First-principles data

Calculations on SiB₃ in No. 74 (partner: Mg(0001), face: (0 1 0)) with r2SCAN+rVV10 yield a work of adhesion to Mg(0001) (r2SCAN+rVV10) of 1.45 J/m^2, a wetting ratio W_ad/2γ with Mg(0001) (r²SCAN+rVV10) of 1.02 and an interfacial energy γ with the magnesium (0001) surface calculated using r2SCAN+rVV10 of 1.51 J/m^2. With r2SCAN+rVV10, we obtain for Hg₃Li₄Sb in No. 139 a work of adhesion to Mg(0001) (r2SCAN+rVV10) of 0.99 J/m^2 and a wetting ratio W_ad/2γ with Mg(0001) (r²SCAN+rVV10) of 0.70. With r2SCAN+rVV10, we obtain for Zr₃N in No. 167 a work of adhesion to Mg(0001) (r2SCAN+rVV10) of 2.66 J/m^2.